formula, case, method, remark, magnetisation integrated within the HfF5 group's atomic spheres at t = 17.8 fs [Bohr magnetons], magnetisation integrated within the HfF5 group's atomic spheres at t = 37.3 fs [Bohr magnetons], magnetisation integrated within the HfF5 group's atomic spheres at t = 58.3 fs [Bohr magnetons], magnetisation integrated within the HfF5 group's atomic spheres at t = 79.3 fs [Bohr magnetons], magnetisation integrated within the HfF5 group's atomic spheres at t = 101.8 fs [Bohr magnetons], magnetisation integrated within the HfF5 group's atomic spheres at t = 125.8 fs [Bohr magnetons]
"rearranged form of amorphous HfO2 with F, then modified (added HF: 6.7 per nm²)", "recoil ejection of HfF5 from the surface, HfF5 incl. shared ligands, outward surface-normal recoil of 12.83 eV (one trajectory), 2 Hf-F, 3 F-Hf surface bonds, Hf 1.62 Å below the top atom, 1.19 nm² cell, 0 K", r2SCAN molecular dynamics, "may be off, as the trajectory didn't conserve energy well; a learned potential made the glass", 0.00, 0.00, 0.00, 0.00, 0.00, 0.00